First-principles data

Crystal & Symmetry & System & Functional & Remark & Result \\
\hline
hexagonal Ga$_3$PdMg$_2$ & P6$_3$/mmc & (10$\bar{1}$0)-oriented surface, film 9.0 angstroms in thickness & HSE06 & - & electronic density of states near the Fermi level (within about 0.2 eV) 0.306 states/eV per atom \\
CaScInO4 & Cmc21 & - & r²SCAN & - & electron effective mass 0.46 m0 \\
monoclinic Ge$_2$BiSbSe$_5$ & Cm & - & HSE06 & doubtful: it includes the strain energy of another functional's geometry & excess enthalpy over a mechanical mixture of Cm Ge$_2$Bi$_2$Se$_5$ and Cm Ge$_2$Sb$_2$Se$_5$ -3.248 meV atom⁻¹ \\
monoclinic Zn$_3$Ni$_4$Mn$_2$ & C2/m & (001)-oriented surface, film 7.4 angstroms in thickness & AM05 & doubtful: it includes the strain energy of another functional's geometry & surface energy 2.3 J/m^2 \\